First-principles data

Compound, Case, Method, Remark, Reaction threshold energy from thermochemistry at 0 K [eV]
gas-phase dissociative electron attachment e⁻ + W(iPr)Cl5 → WCl5⁻ + iPr, -, ωB97M-V//ωB97X-D3(BJ), not checked against measurements; far from the other functionals, -2.89
the gas-phase dissociative electron attachment e⁻ + SeCl(NHMe) → SeCl + NHMe⁻, -, ωB97M-V//ωB97X-D3(BJ), not checked against measurements, 2.07
gas-phase dissociative electron attachment e⁻ + BEtCl → BCl⁻ + C2H5, -, CCSD(T)//ωB97X-D3(BJ), not checked against measurements, 2.60
the gas-phase dissociative ionization e⁻ + FeOBr → FeO⁺ + Br + 2 e⁻, -, PBE0-D3(BJ)//ωB97X-D3(BJ), not checked against measurements, 12.06
gas-phase dissociative ionization e⁻ + Sn(tBu)(NMe2)2 → Sn(NMe2)2 + tBu⁺ + 2 e⁻, -, r²SCAN-D4//ωB97X-D3(BJ), not checked against measurements, 7.25
Ir(CO)⁺ + SiH₃⁻ channel in the electron-impact ion-pair dissociation of gas-phase Ir(SiH₃)(CO), -, CCSD(T)//ωB97X-D3(BJ), "not checked against measurements; includes a large, rough spin-orbit shift", 10.22
gas-phase dissociative ionization e⁻ + ZnCl(NEtMe) → ZnCl + NEtMe⁺ (rearranged) + 2 e⁻, -, ωB97M-V//ωB97X-D3(BJ), not checked against measurements, 8.07
the gas-phase ion-pair formation e⁻ + Ti(MeCp)F3 → TiF3⁻ + MeCp⁺ + e⁻, -, r²SCAN-D4//ωB97X-D3(BJ), not checked against measurements; a ground state's spin is unsure, 10.25
process OsO₂Cl₂(g) + e⁻ → OsOCl₂(g) + O⁺(g) + 2e⁻, -, ωB97M-V//ωB97X-D3(BJ), not checked against measurements, 18.26
gas-phase reaction e + LuF → F⁺ + Lu + 2e, -, PBE0-D3(BJ)//ωB97X-D3(BJ), "not checked against measurements; includes a large, rough spin-orbit shift; an atom's spin-orbit lowering may be too small", 24.59
gas-phase ion-pair formation e⁻ + MePO3H2 → CH3PO2OH⁺ (rearranged) + H⁻ + e⁻, parent molecule: methylphosphonic acid, r²SCAN-D4//ωB97X-D3(BJ), not checked against measurements, 11.83
"e + IrOI₂ → O + IrI₂+ + 2e (dissociative ionization, gas phase)", -, CCSD(T)//ωB97X-D3(BJ), not checked against measurements; some of this molecule's thresholds have a large triples correction; a ground state's spin is unsure, 13.39
gas-phase dissociative ionization e⁻ + Si(O)HMe → SiHMe + O⁺ + 2 e⁻, -, CCSD(T)//ωB97X-D3(BJ), not checked against measurements, 19.93
gas-phase dissociative electron attachment e⁻ + SnMe3Cl → SnMe3 + Cl⁻, -, ωB97M-V//ωB97X-D3(BJ), not checked against measurements, 0.70
the gas-phase dissociative ionization e⁻ + Si(vinyl)F3 → SiF3⁺ + C2H3 + 2 e⁻, -, CCSD(T)//ωB97X-D3(BJ), not checked against measurements, 13.72
gas-phase DEA reaction CoHF + e⁻ → CoF + H⁻, -, ωB97M-V//ωB97X-D3(BJ), not checked against measurements; a ground state's spin is unsure; spin-contaminated, 2.11